When gaseous VHEt3 (name: triethylhydridovanadium) is calculated with binary-encounter-Bethe (BEB) theory on G0W0 levels//ωB97X-D3(BJ) (remark: not checked against measurements), the total electron ionization (EI) cross-section maximum is 23.9 Å² and the electron kinetic energy at the ionisation cross-section peak (E_peak) is 72 eV.
When N on O's site near the interface of amorphous Al2O3 on amorphous InGaZn4O7 (6.4 Å into the amorphous InGaZn4O7 from interface 1, at a site bonded to 1 Ga + 1 In + 2 Zn, Fermi level at the VBM of amorphous InGaZn4O7, against N2 molecules and O2 molecules) is calculated with r2SCAN meta-GGA (remark: one site in one model; includes a wider rearrangement of the stack; not converged with the cell's size; not checked against measurements), the E_form(q = +4) is 2.74 eV and the E_form(q = +3) is 2.72 eV.
We ran ωB97X-D3(BJ) on the gas-phase silylation Cu(hfac)(cod) + SiH4 → Cu(SiH3)(cod) + Hhfac (Hhfac: hexafluoroacetylacetone (enol), cod: 1,5-cyclooctadiene, hfac: hexafluoroacetylacetonate) and found that its d(Cu-O) for the reacting bond of reactant 1 is 1.99 Å, its Mayer bond order (MBO) of the reactive Cu–O bond in the first reactant is 0.80, its Hirshfeld partial charge on the Cu atom of the first reactant is 0.42 e, its length of the reacting H–Si bond in the second reactant is 1.48 Å and its BO_Mayer(H–Si) of the reacting bond in reactant 2 is 0.96.
We ran r2SCAN+rVV10//rev-vdW-DF2 on the reaction HCOOH* → COOH* + H* on Rh(211) precovered with 1.7 hfac per nm² (1.78 nm² cell, hfac: hexafluoroacetylacetonate) (remark: not checked against measurements; the layer has a lower arrangement that the search missed; the search may have missed a lower arrangement of the layer; the slab's lower magnetic state isn't used) and found that its ΔE_rxn (species adsorbed separately) is -0.73 eV.
When a Cl atom (in Cl3Ti; bonded to Ti) of the adsorbed product of the step TiCl4 → TiCl3* + Cl* on bare β-Ga2O3 (010) surface (coverage 0.73 per nm²) is calculated with r2SCAN ΔSCF on r2SCAN+rVV10 geometries (remark: not checked against measurements; the surface is metastable, as it has a lower form; the product may have lower forms), the chemical shift ΔEb of the chlorine 2p3/2 binding energy relative to chlorine bonded to titanium in TiCl4 vapour is -1.00 eV, the Cl 2p3/2 binding-energy shift excluding final-state relaxation, relative to Cl bound to Ti in gaseous TiCl4 is 0.05 eV and the final-state effect on the Cl 2p3/2 core-electron binding energy shift from Cl bonded to Ti in gaseous TiCl4 is -1.05 eV.
When an O atom (bonded to 3 Ga; 2.80 Å from the defect) at an O vacancy holding one H (charge -1; as H on metal; the missing O was bonded to 3 Ga; nearest metals Ga at 1.8 Å, Ga at 1.8 Å, Ga at 2.5 Å, Ga at 3.4 Å and Ga at 3.7 Å) in a-GaZnO (Ga:Zn = 5:1) is calculated with HSE06 on r2SCAN geometries (remark: such values missed their lab check; a learned potential made the glass; metals trap two of the electrons), the nuclear quadrupole coupling constant C_Q of ¹⁷O is 4.97 MHz.
We ran B2GP-PLYP-D3(BJ)//ωB97X-D3(BJ) on gaseous Se(OH)(OtBu) (name: (tert-butoxo)(hydroxo)selenium) (remark: not checked against measurements) and found that its vertical ionization potential is 8.48 eV, its adiabatic ionization energy is 8.01 eV, its electron affinity E(optimized neutral) − E(optimized anion) is 0.76 eV and its negative-ion vertical detachment energy is 2.88 eV.
When a struck O lattice atom in ZnGaInO4 (layered, Ga/Zn-ordered structure, axes b < a < c, bonded to 1 Ga and 3 In, 182-atom cell at 0 K, kicked along [-0.93 1 -0.13], 51° from pointing at a bonded neighbour, on a line that passes 0.7 Å from the O atom 3.3 Å ahead, one trajectory after a recoil of 20.6 eV) is calculated with r2SCAN molecular dynamics, the number of Ga lattice sites left unoccupied is 0.00, the number of In lattice sites left unoccupied is 0.00, the number of O lattice sites left unoccupied is 1, the number of Zn lattice sites left unoccupied is 0.00, the final N_int + N_off-site + N_antisite is 1 and the number of same-species replacements is 0.00.
When a Zn atom (bonded to 4 O; 2.74 Å from the defect) at two interstitial H from a split H2 (charge 0; as one H on metal and a hydroxyl; the metals nearest to either H are Zn at 1.7 Å, Zn at 1.8 Å, In at 2.7 Å, Zn at 2.7 Å and Zn at 2.7 Å) in amorphous phase of In-Ga-Zn-O with 5:1:6 cation stoichiometry is calculated with LAK on r2SCAN geometries (remark: such values missed their lab check; a learned potential made the glass), the C_Q(⁶⁷Zn) is 22.8 MHz.
When a platinum-on-gallium substitution in zinc-blende GaP (space group F-43m) (net spin 1 μB at charge -2 and 0 μB at charge -3) is calculated with DD-r2SCAN, the triple acceptor level (-2/-3) above Ev is 2.10 eV and the triple acceptor level (-2/-3) below Ec is 0.26 eV.
We ran r2SCAN+rVV10 on rescaled r2SCAN geometries on O trapped at a vacancy of Ti in TiTaN2 (space group I41/amd) (O next to 1 Ti and 2 Ta and 3 N, including the vacancy's formation, O taken from O2 gas, removed Ti referred to the pure element) (remark: not checked against measurements; the real crystal is probably full of vacancies, unlike this ideal one) and found that its dissolution energy neglecting zero-point vibrations is 1.01 eV and its energy of dissolution (r2SCAN ZPVE included) is 1.08 eV.
We ran transition-state theory with Eckart tunneling on r2SCAN-D4//ωB97X-D3(BJ) on the gas-phase protolysis SiH(CH3)3 + CH3C(O)OH → SiH(CH3)2(OC(CH3)(O)) + CH4 (remark: the same calculation in ωB97M-V missed its lab check on rates) and found that its base-10 logarithm of the limiting high-pressure rate constant k∞ in cm³ molecule⁻¹ s⁻¹ at 100 °C is -34.1, its base-10 logarithm of the limiting high-pressure rate constant k∞ in cm³ molecule⁻¹ s⁻¹ at 200 °C is -30.1, its base-10 logarithm of the limiting high-pressure rate constant k∞ in cm³ molecule⁻¹ s⁻¹ at 300 °C is -27.5 and its base-10 logarithm of the limiting high-pressure rate constant k∞ in cm³ molecule⁻¹ s⁻¹ at 400 °C is -25.7.